First-principles data

Calculations on a surface Si atom (bonded to 3 Si, and to O of the adsorbate; level with the adsorbate-free surface's top heavy atom) beside reacted 2,2,6,6-tetramethyl-3,5-heptanedione (enol) (turned into C11H21O2 (with H from the slab, on Si)) on H–Si(100)(2×1) with one Si–H bond per dimer atom (areal coverage of 0.42 per square nanometer) with r²SCAN+rVV10 (remark: other products may be lower) yield a shortest Si–Si bond length of 2.35 Å, a maximum Si–Si bond length of 2.42 Å and a Si–O(ads) bond length of 1.66 Å.